Calculated properties

The (111) face of Co1 Ni1 V6 (Pm$\bar{3}$, no. 200) (spin polarization neglected) was studied in r2SCAN meta-GGA, where its surface energy equals 3.18 J/m^2.

The (111) face of Ag1 Ca2 Si3 (Fmmm, no. 69) was studied in RPBE (remark: on (111), next to Ca and Si), where its RPBE dissociative adsorption energy of N$_2$ (adjacent fragments) equals 0.32 eV.

Within r2SCAN meta-GGA, CaDyNi4P4 (P4/mmm) is found to have an E$_f$ of -1.01 eV/atom.

In experiments on MnB2 (P6/mmm), the work function is 4.14 eV (thermionic emission). The (11$\bar{2}$2) face of AlB2-type manganese diboride (P6/mmm, no. 191) was studied in r2SCAN meta-GGA, where its work function φ equals 4.82 eV.

cubic barium stannate was studied in PBE0, where its magnetic moment equals 0.00 μ_B/atom.

Cd1 Ni4 O8 (R$\bar{3}$m, no. 166) was studied in r2SCAN meta-GGA, where its largest atomic magnetic moment equals 1.62 μ_B, its saturation magnetization equals 0.00 T, its Fermi-level spin polarization magnitude equals 0.00 % and its energy advantage of parallel spin alignment over the best alternative arrangement equals -20 meV per magnetic atom.

Within r2SCAN meta-GGA, the (10$\bar{1}$1) face of Ru1 Sc2 Zn3 (R$\bar{3}$m, no. 166) is found to have an adsorption energy of intact N$_2$ (r²SCAN) of -2.14 eV.

Within r2SCAN+rVV10, TlGd2CuSe4 (Cmcm) is found to have a V/N of 25.8 Å³/atom.

The (10$\bar{1}$4) face of smithsonite (zinc carbonate) was studied in r2SCAN meta-GGA, where its surface energy equals 0.49 J/m^2.

A neutral boron vacancy defect in B1 Ga1 O4 Pb1 (Pnma, no. 62) (B-rich) was studied in r2SCAN meta-GGA, where its E$_f$ equals 9.36 eV.

The (310) face of Fe4 Pt1 (I4/m, no. 87) (slab: large) was studied in RPBE, where its energy of hydrogen adsorption with the revised Perdew–Burke–Ernzerhof (RPBE) functional equals -0.53 eV, its energy of nitrogen adsorption with the revised Perdew–Burke–Ernzerhof (RPBE) functional equals -0.75 eV and its difference in energy of adsorption (H minus N) at the GGA-RPBE level equals 0.23 eV.

The (001) face of Bi1 Hg2 La1 (P4/mmm, no. 123) was studied in RPBE (remark: relaxed again to a volume 9% larger than its try's), where its RPBE-calculated adsorption energy E$_{ads}$ for OH equals -0.73 eV.

Ti4TaMo (C2/m) was studied in r2SCAN meta-GGA, where its G-modulus equals 53 GPa and its Young modulus equals 142 GPa.

The (001) face of infinite-layer LaNiO$_2$ was studied in RPBE, where its energy of hydrogen adsorption with the revised Perdew–Burke–Ernzerhof (RPBE) functional equals -0.17 eV, its energy of oxygen adsorption with the revised Perdew–Burke–Ernzerhof (RPBE) functional equals 0.24 eV and its difference in energy of adsorption (H minus O) at the GGA-RPBE level equals -0.41 eV.

The (110) face of farringtonite magnesium phosphate was studied in r2SCAN meta-GGA, where its surface energy equals 0.76 J/m^2.

Within r2SCAN meta-GGA, Cr1 Fe3 Zr2 (Pm, no. 6) is found to have a D$_{calc}$ of 7.29 g/cc.

Hg1 P1 (C2/m, no. 12) was studied in G₀W₀@r2SCAN (with r2SCAN's spin-orbit coupling added), where its theoretical lowest direct energy gap at the G0W0 level including spin–orbit interaction equals 1.50 eV and its theoretical G₀W₀+SOC gap difference E$_g$(direct) − E$_g$(fundamental) equals 0.67 eV.

Within r2SCAN meta-GGA, the (101) surface of TiRhGe (Pnma) is found to have a work function φ of 4.20 eV.

Within r2SCAN meta-GGA, the (211) face of Ge1 Th1 (Pnma, no. 62) is found to have a work function φ of 3.20 eV.

Within HSE06, as a correction to r2SCAN+rVV10, the (0001) surface of rhombohedral Bi2Se3 (R-3m) is found to have a HSE06 E$_{vac}$ − E$_{VBM}$ at the most stable surface of 5.88 eV and an EA (HSE06) of 5.06 eV.

The (112) face of Al24 Sr1 Ti7 (P4/mmm, no. 123) was studied in r2SCAN meta-GGA, where its surface energy equals 1.47 J/m^2.

Cd3 Hg5 (C2/m, no. 12) was studied in r2SCAN+rVV10, where its magnetic moment equals 0.00 μ_B/atom.

B1 Ho5 Te4 (C2/m, no. 12) was studied in r2SCAN meta-GGA, where its ⟨γ⟩_Wulff equals 0.62 J/m^2, its percentage of total facet area from the dominant form in the equilibrium morphology equals 64 %, its Wulff shape flatness equals 1.014, its elongation of the crystal's equilibrium form equals 1.17, its degree of sphericity of the equilibrium crystal habit equals 0.85 and its ΔE$_f$ (5 nm particle) equals -1.228 eV/atom.

Within RPBE, the (111) face of L12 Cu$_3$Au (remark: on (111), next to Cu) is found to have a dissociative adsorption barrier of gas-phase H$_2$S (RPBE) of 0.54 eV and a RPBE energy of the H$_2$S dissociation transition state relative to the gas-phase molecule and clean surface of 0.54 eV.

strontium orthoplumbate (Sr$_2$PbO$_4$) (Pbam, no. 55) was studied in a fit to the RPA's screening (on r2SCAN's bands), where its inverse screening length μ equals 1.36 Å⁻¹.

Within r2SCAN meta-GGA, Ba7SrAl16O32 (P1) is found to have a V/N of 14.7 Å³/atom.

Within r2SCAN+rVV10, the (211) surface plane of antiperovskite Ca3TlN is found to have a work function φ of 2.44 eV.

The (10$\bar{1}$1) face of S1 Se3 Sn4 (R3m, no. 160) was studied in r2SCAN meta-GGA, where its surface energy equals 0.02 J/m^2.

Within HSE06 hybrid DFT, Ge1 In2 Te1 (I$\bar{4}$2d, no. 122) is found to have a theoretical energy band gap of 0.39 eV.

Bi1 Sc1 Te3 (R3m, no. 160) was studied in r2SCAN meta-GGA, where its magnetic moment equals 0.00 μ_B/atom.

lutetium hafnate pyrochlore was studied in r2SCAN meta-GGA, where its r2SCAN electronic dielectric constant equals 4.28.

A neutral magnesium vacancy defect in Bi1 Mg2 Rh3 (P$\bar{3}$m1, no. 164) (Mg-rich) was studied in r2SCAN meta-GGA, where its E$_f$ equals 2.11 eV.